With DFT-HSE06, we obtain for interstitial Cl in tetragonal PbTiO3 (space group P4mm) (remark: the guest may have taken a host atom's site) a Cl–Ti nearest-neighbour bond length for charge +3 of 2.45 angstrom.